Simulation summary

* B20 MnSi in P213, (001) surface, 6.7 Å film: GGA-PBEsol work function 4.38 eV
* NiMg(110) in Pm-3m, cubic, 12.8 Å film: DFT-LDA work function 3.82 eV
* fcc calcium metal(110) in Fm-3m, cubic, 17.4 Å film: GGA-PBEsol work function 2.86 eV; vs expt.: Ca (Fm-3m): work function 2.87 eV (photoelectric)
* Mo (molybdenum), (001) face, 9.5 Å film: GGA-PBE work function 3.85 eV; vs expt.: work function 4.5 eV (single crystal, (001) face, thermionic emission)
* CuBiOTe(100) in P4/nmm, tetragonal, 4.0 Å film: GGA-PBEsol work function 3.78 eV
* half-Heusler NiMnSb(110) in F-43m, cubic, 4.2 Å film: GGA-PBE work function 4.35 eV
* CoAuTl2Al2(11-20) in R-3m, rhombohedral, 4.2 Å film: GGA-PBEsol work function 4.06 eV
* CoNiGeSi(010) in Pmc21, orthorhombic, 17.5 Å film: revPBE work function 3.90 eV
* Heusler Ni2MnIn(110), 4.2 Å film: GGA-PBEsol work function 4.50 eV
* δ′-niobium(III) nitride(10-10) in P63/mmc, hexagonal, 10.3 Å film: DFT-LDA work function 3.32 eV; vs expt.: NbN (phase not stated): work function 3.92 eV
* MgAg(10-10) in R-3m, rhombohedral, 3.4 Å film: GGA-PBE work function 3.32 eV
* Sr2RuNbO6(100) in I4/m, tetragonal, 11.1 Å film: RPBE work function 3.55 eV